First-principles data

MgAl2O4 with an amorphous structure, one He atom, at one cell's bottleneck, in a ring of 4 Al and 4 O atoms, centred 1.67 Å from the nearest atom of the undisturbed glass, closest contact He to Al 2.00 Å | rev-vdW-DF2 on r2SCAN+rVV10 geometries (remark: not checked against measurements; a learned potential made the glass; bonds of the glass change) | permeation barrier (highest point on the lowest-barrier path through the glass, relative to the free gas): 1.85 eV | diffusion barrier (highest point on the lowest-barrier path through the glass, relative to the lowest-energy site): 1.56 eV
TiSi2O6 with an amorphous structure, one Kr atom, at one cell's bottleneck, in a ring of 4 Ti, 4 Si and 8 O atoms, centred 1.81 Å from the nearest atom of the undisturbed glass, closest contact Kr to O 2.78 Å | PBE0-D3(BJ) on r2SCAN+rVV10 geometries (remark: not checked against measurements; a learned potential made the glass; bonds of the glass change) | permeation barrier (highest point on the lowest-barrier path through the glass, relative to the free gas): 2.03 eV | diffusion barrier (highest point on the lowest-barrier path through the glass, relative to the lowest-energy site): 2.34 eV